[optB88-vdW//rev-vdW-DF2] the reaction Al(CH3)2* + RhF6* → Al(CH3)2F* + RhF5* on Al/Rh-terminated RhAl(110) (remark: the same calculation in rev-vdW-DF2 missed its lab check; only an estimate, as no saddle converged; the top lies below the separated reactants or products): activation energy relative to the separately adsorbed reactants = -1.71 eV
[transition-state theory on r2SCAN+rVV10] amorphous HfO₂ with 6.7 OH/nm², reaction O-H* + Hf(MeCp)2Me(OMe) → O-Hf(MeCp)2Me* + MeOH (Hf(MeCp)2Me(OMe) = methoxo(methyl)bis(methylcyclopentadienyl)hafnium) at a full inhibitor layer of butanethiol (bound by BuSH + OH* → C4H9S* + H2O; 3.3 per nm²), less one molecule per cell,, 1.19 nm² cell, gas at 10 Pa (remark: not checked against measurements; one patch of a glass that a learned potential made; with estimated vibrations): log10 k_des (k_des in s⁻¹) for the gaseous product at 250 °C = 9.9, log10 of the reactive sticking coefficient at 250 °C = -4.6
[HSE06 on r2SCAN+rVV10 geometries] Sr substituting for Al at the 180° domain wall on (101̄0) in wurtzite AlN, the zigzag inversion boundary IDB*, charge -1, one defect per 93 Å² of wall (remark: not checked against measurements; uncorrected for its images' field, which can attract the wall): magnitude of ΔE between the domains on either side of the wall = 0.000 eV
[r2SCAN+rVV10//rev-vdW-DF2] reaction 2 Co(acac)2(g) + 9 AlH3(N(CH3)3)(g) → Co2Al9(s) + 5 N(CH3)3(g) + 4 CH3CHCH2(g) + 4 C2H4(g) + 4 HCN(g) + 8 CO(g) + 47/2 H2(g), acac: acetylacetonate (remark: this method missed its lab check, putting depositions too far uphill): ΔEel for the reaction = 22.63 eV, ΔG_rxn (200 °C, each gas at 1 bar) = -6.12 eV, ΔG_rxn (300 °C, each gas at 1 bar) = -11.28 eV, ΔG_rxn (400 °C, each gas at 1 bar) = -16.47 eV
[LAK + Landauer transport] asymmetric 44.4° grain boundary (1 -11 5)/(-1 -1 1) (Σ21) in L12 Al3Sc (remark: the same calculation in r2SCAN missed its lab check on pure metals' clean boundaries): ASR (area-specific resistance) = 1.94 fΩ m², 1 − T̄ for electrons incident from the (1 1̄1 5) grain (T̄ = mean transmission probability) = 53.2 %, 1 − T̄ for electrons incident from the (1̄ 1̄ 1) grain (T̄ = mean transmission probability) = 50.7 %, Landauer conductance per unit cross-sectional area = 0.2672 ×10¹⁵ S/m²
[PBE0-D3(BJ)/SMD//B3LYP-D4] wet-etch step in which aqueous OH⁻ breaks the SiH-Si dimer backbond of the H-capped Si9 cage cut from Si(100), 3 further explicit waters, etchant at 1 mol/L, associative path (remark: this method missed its lab check): Gibbs energy ΔG of the post-reactive complex relative to the reactants at infinite separation (25 °C) = -45.5 kJ mol⁻¹
[ωB97M-V//r2SCAN+rVV10] CF3COOH adsorbed on hydroxylated monoclinic ZrO2(-111), with 4.5 bridging OH per nm², coverage 0.75 per nm², intact (remark: not checked against measurements; at best metastable, as a reacted form is lower in r2SCAN+rVV10; a bond of the surface opens): energy of adsorption, negative when adsorption is favorable = -1.61 eV
[transition-state theory on rev-vdW-DF2//r2SCAN+rVV10] Ru(0001), with a quarter layer of O in hcp hollows (2×2), reaction Hf(NEtMe)4 → C12H31HfN4* + H* (by C-H scission, on the surface's metal atoms; Hf(NEtMe)4 = tetrakis(ethylmethylamido)hafnium), 1.01 nm² cell, gas at 10 Pa (remark: this method missed its lab check on sticking probabilities; assumes that the H is carried off; crowded by its periodic images; with estimated vibrations): lg(r_net / s⁻¹) per site, competing pathways excluded, T = 150 °C = 4.1, lg(r_net / s⁻¹) per site, competing pathways excluded, T = 250 °C = 4.1, lg(r_net / s⁻¹) per site, competing pathways excluded, T = 350 °C = 4.0, lg(r_net / s⁻¹) per site, competing pathways excluded, T = 450 °C = 4.0
[r²SCAN] aluminum arsenide (AlAs), O–H defect pair (O(As)–Hᵢ), charge 0, Cs symmetry, atom: the defect's O, with 3 Al and 1 H as neighbours (remark: further local modes may be missing): on-site IFC along the stiffest principal axis (rest of the lattice fixed) = 14.2 eV/Å², self-force constant along the middle principal axis with the rest of the lattice frozen = 10.6 eV/Å², smallest eigenvalue of the on-site force-constant matrix with all other atoms held fixed = 5.59 eV/Å²
[transition-state theory on r2SCAN-D4//PBE0-D3(BJ)] gas-phase reaction V(NiPr2)4 → VH(NiPr2)3 + iPrN=CMe2 (remark: not checked against measurements): log10 of the high-pressure-limit rate constant in s⁻¹ at 200 °C = -8.4, log10 of the high-pressure-limit rate constant in s⁻¹ at 300 °C = -4.7, log10 of the high-pressure-limit rate constant in s⁻¹ at 400 °C = -2.0
[LAK on r2SCAN geometries] amorphous In-Ga-Zn oxide (In:Ga:Zn = 1:2:1), Zn atom (bonded to 4 O; 3.72 Å from the defect) at interstitial H (charge +1; as a hydroxyl; nearest metals In at 2.5 Å, Ga at 2.5 Å, In at 2.6 Å, Ga at 3.0 Å and Ga at 3.0 Å) (remark: such values missed their lab check; a learned potential made the glass; includes a lasting rearrangement of the glass): ⁶⁷Zn quadrupolar coupling constant C_Q = 12.0 MHz
[r2SCAN-D4//ωB97X-D3(BJ)] dissociative electron capture by Sb(SiH₃) in the gas phase to form Sb⁻ and SiH₃ (remark: not checked against measurements): thermochemical onset at 0 K = 1.08 eV
[HISS] Si-for-Ga substitution with extra H near the interface of a-SiO₂ capping a-InGaZnO₄ (model 2), 4.2 Å into the amorphous InGaZnO4 from interface 1 (remark: one site in one model; not checked against measurements): binding energy with respect to atomic H (positive = exothermic binding) at EF = EV of amorphous InGaZnO₄ = 5.64 eV, binding energy of H relative to a free H atom (positive if bound), Fermi level at midgap of amorphous InGaZnO₄ = 3.86 eV, binding energy of H relative to a free H atom (positive if bound), Fermi level at the CBM of amorphous InGaZnO₄ = 2.08 eV
[HSE06 on r2SCAN geometries] amorphous 4:2:3 indium-gallium-zinc oxide, O atom (bonded to 3 In at 2.03 to 2.08 Å), defect-free, quenched sample 1 (remark: such values missed their lab check; a learned potential made the glass): C_Q (e²qQ/h) of ¹⁷O = 4.71 MHz
[DD-PBE0 on HSE06 geometries] β-Si₃N₄, C–P defect pair (C(N)–P(Si)), charge +1, spin 1/2, on the N site with 3 Si at a mean 1.73 Å, about Cs symmetry, nucleus: C with 1 P at 1.74 Å and 2 Si at 1.84 to 1.85 Å, part of the defect and with the most spin: isotropic HFCC for ¹³C = 66.4 MHz, anisotropic ¹³C HFC A_aniso (A∥ = A_iso + 2A_aniso) = 65.6 MHz, Voronoi spin population of the atom = 0.708 electrons
[ωB97M-V//ωB97X-D3(BJ)] F-loss channel forming MgF⁻ in DEA to gaseous MgF₂ (remark: not checked against measurements): thermochemical onset at 0 K = 4.58 eV
[HSE06 on r2SCAN geometries] amorphous InGaZnO₄ cooled from the melt at 3 K/ps, O atom (bonded to 2 In and 1 Ga; 2.53 Å from the defect) at interstitial H (charge -1; as a hydroxyl; nearest metals Ga at 2.3 Å, Ga at 2.5 Å, In at 2.7 Å, In at 2.9 Å and Ga at 2.9 Å) (remark: such values missed their lab check; a learned potential made the glass; it may ionize in a larger cell; metals trap two of the electrons, and in HSE06 such forms are almost never as stable as charge +1; includes a lasting rearrangement of the glass): C_Q (e²qQ/h) of ¹⁷O = 5.21 MHz
[ωB97M-V//ωB97X-D3(BJ)] vapor-phase conversion of SiF₄ and BH₃ into SiHF₃ and BH₂F by exchange of ligands: Eckart tunneling correction factor for the highest transition state at 100 °C = 1, Eckart tunneling correction factor for the highest transition state at 200 °C = 1, Eckart tunneling correction factor for the highest transition state at 300 °C = 1, Eckart tunneling correction factor for the highest transition state at 400 °C = 1
[HSE06 on r2SCAN+rVV10 geometries] 5-layer stack of WS2 in AbA CaC BcB AbA BaB stacking, sites lettered from the bottom, anions in capitals (remark: not checked against measurements): theoretical bandgap = 1.7 eV
[LDA] a (100) superlattice of rutile TiO2 and SiO2, 2 and 1 cation planes in turn, stress-free, space group Pnnm, the ideal rutile cell's axes (remark: the same calculation in PBEsol on the r2SCAN+rVV10 structure missed its lab check): ε∞ along a = 5.64, high-frequency dielectric constant along b = 5.61, c-axis electronic dielectric constant = 7.35
[rev-vdW-DF2] 5-layer stack of BN in Ab Bc Ca Ab Ca stacking, sites lettered from the bottom, anions in capitals (remark: not checked against measurements): ΔV (electrostatic potential averaged over atomic sites, layer 2 − layer 1, counted from the bottom) = 163.0 mV, ΔV (electrostatic potential averaged over atomic sites, layer 3 − layer 2, counted from the bottom) = 143.1 mV, ΔV (electrostatic potential averaged over atomic sites, layer 4 − layer 3, counted from the bottom) = 134.0 mV, ΔV (electrostatic potential averaged over atomic sites, layer 5 − layer 4, counted from the bottom) = -157.0 mV
[r2SCAN+rVV10] free-standing pristine monolayer 1T-HfS2: in-plane lattice constant = 3.630 Å
[HSE06] argutite (GeO₂), Mo substitutional on Ge (Mo(Ge)): max. stable charge state q = 2 e
[CCSD(T)//ωB97X-D3(BJ)] dissociative electron attachment to gas-phase CHF₂CH₂ yielding H⁻ and CHF₂CH, parent molecule: 2,2-difluoroethyl radical (remark: not checked against measurements): thermochemical onset at 0 K = 3.99 eV
[RPBE] single Mg atom adsorbed at a close-packed step of Mo(110): E(step foot) − E(terrace) = -0.574 eV
[LDA] Ge-substituted Hf₀.₅Zr₀.₅O₂ with the tetragonal P42/nmc structure and an Ge cation fraction of 6.25%, clamped to the polar phase's (111) plane at +2% biaxial strain, in its own lowest orientation, one quasi-random Hf15Zr15Ge2O64 cell (remark: not checked against measurements; the tetragonal cell is distorted, and is tetragonal only on average): average ion-clamped dielectric constant ε∞ = 5.26
[optB88-vdW//rev-vdW-DF2] adsorbate layer of NH₂ on Al₃Ti(110) with Al termination, 1.4 nm² cell (remark: not checked against measurements; the surface itself rearranges; at best metastable in rev-vdW-DF2; may be far too high, as forms that rebuild the surface were set aside): integral formation energy per adsorbate at 14.3 nm⁻², NH₃(g)/H₂(g) references = -0.56 eV
[RPBE//rev-vdW-DF2] the reaction AlH2* → AlH* + H* on Cu(111): reaction barrier measured from the adsorbed reactant = 0.05 eV
[r2SCAN+rVV10] AlN(10-10), with one OH on each top Al and one H on each top N, etch step *Al + *OH + HBr(g) → *Al-Br + H2O(g) (HBr turning OH into H2O), 0.93 nm² cell (remark: the surface is metastable, as it has a lower form): interatomic distance between the newly bonded Al and Br atoms in the product = 2.32 Å
[ωB97M-V/SMD//B3LYP-D4] the aqueous cleavage of the Ge-H bond of GeF3-H by HF2⁻, 3 further explicit waters, etchant at 1 mol/L, associative path (remark: this method missed its lab check; no saddle was found, so a constrained structure stands in for it): electronic energy of transition state 1 (germanium–fluorine bond formation) referenced to the infinitely separated reactants = -19.2 kJ mol⁻¹
[HSE06] zinc-blende SiGe, C in an interstitial position (Cᵢ), an ordered alloy, net spin 1 μB at charge +1 and 0 μB at charge 0 (remark: such energies were too low in their lab check): vertical emission energy for recombination of a conduction band electron with the defect in charge state +1 = 0.72 eV, optical ionization energy (vertical) for electron detrapping from charge 0 = 0.93 eV, photon energy of vertical emission on hole capture at charge 0, if radiative = 0.16 eV, vertical photoionisation energy for hole release from charge state +1 = 0.37 eV
[ωB97X-D3(BJ)] gas-phase addition pathway from OsO₄ + SiH₄ to OsO₂(SiH₃O)(OH): Hirshfeld charge on Os in the product = 0.77 e, Hirshfeld charge on Si in the product = 0.38 e